At the DFT (r2SCAN) level, In$_{3}$LaNi (Pnma, No. 62) shows a mean La Bader volume of 24.8 Å^3, a mean Ni Bader volume of 16.6 Å^3 and a mean In Bader volume of 24.5 Å^3. At the r2SCAN+rVV10 level, Cd$_{2}$I$_{7}$Tl$_{3}$ (Pbam, No. 55) shows a shortest Cd–I bond length of 2.78 Å and a shortest Tl–I bond length of 3.48 Å. According to DFT (r2SCAN), BaAu4Sn6 (P-6m2) has a barium 5p occupation number per atom of 6.0, a DOS-weighted average of E − E$_{F}$ over occupied Ba 5p states of -14.34 eV, a gold 5d occupation number per atom of 9.6, a DOS-weighted average of E − E$_{F}$ over occupied Au 5d states of -5.07 eV, a tin 5s occupation number per atom of 1.7 and a DOS-weighted average of E − E$_{F}$ over occupied Sn 5s states of -7.00 eV. At the DFT (r2SCAN) level, AgCaF$_{6}$ (P-1, No. 2) shows a K$_{0}$ of 44 GPa. At the hybrid DFT (HSE06) level, Ag$_{2}$Au$_{4}$Sn (Cmmm, No. 65) shows a calculated bandgap energy of 0.0 eV. At the r2SCAN+rVV10 level, AsCaSn (P4/nmm, No. 129) shows a calculated electronic band gap E$_{g}$ with SOC included of 0.00 eV. According to r2SCAN+rVV10, BiRbTe$_{3}$Zn (P2$_{1}$/m, No. 11) has a Bader partial charge averaged over Rb sites of 0.80 e, a Bader partial charge averaged over Bi sites of 0.87 e, a Bader partial charge averaged over Zn sites of 0.57 e and a Bader partial charge averaged over Te sites of -0.75 e. At the DFT (r2SCAN) level, AlAu$_{2}$GaLa (P4/nmm, No. 129) shows a Ga NQCC (absolute value) of 17.1 MHz, a frequency of the uppermost Ga NQR line of 8.55 MHz, an electric field gradient V$_{zz}$ at Al of -0.18 ×10²¹ V/m², an EFG asymmetry parameter η at the Al site of 0.00, an Al NQCC (absolute value) of 0.623 MHz and a frequency of the uppermost Al NQR line of 0.187 MHz.